At the PBE+D3(BJ) level, a sheet of 2H-WSSe (P63mc) (3 layers) shows a cleavage energy of 0.66 J m-2.

At the MACE-MPA-0 (machine-learned potential) level, Sr substituting for Ca in CaMgC2N4 (C2/m) (1 in 4) shows a substitution energy of 0.40 eV.

According to GGA-PBEsol, TiSnO4 (Cmmm) has a cell length a of 6.633 Å, a b of 6.652 Å, a c of 3.071 Å, a ρ of 5.651 g cm⁻³, a nearest-neighbor distance averaged over all atoms of 1.980 Å and a minimum interatomic distance of 1.963 Å.

According to DFT-LDA, La3Sn7 (100) (Cmmm) (thickness t = 9.1 Å) has a WF of 3.82 eV.

At the MS2 level, Ga_Si (site 6 of 7) in ordered Ge0.125Si0.875C (P3m1) (14.3% Ga-doped) (remark: doubtful) shows a total magnetization of the cell of 0.309 μB and a largest local magnetic moment (spin contribution) of 0.131 μB.

At the MS2 level, YLuSi2O7 (C2) (remark: doubtful: it includes the strain energy of another functional's geometry) shows an enthalpy of formation of -3.42 eV atom⁻¹.

At the EAM (force field) level, Ag (0001) (R-3m) (thickness t = 21.3 Å) shows a surface formation energy of 0.62 J m-2. When Ag (Fm-3m) is measured, the mean surface energy is 1.14 J/m² (crystal-vapor).

According to SevenNet-l3i5 (machine-learned potential), neutral V_O (next to 3 Mg and 3 Zn) in ordered Mg0.75Zn0.25O (R-3m) (32-atom host supercell, chemical potentials taken from the elemental phases) has a ΔE_f of 5.18 eV.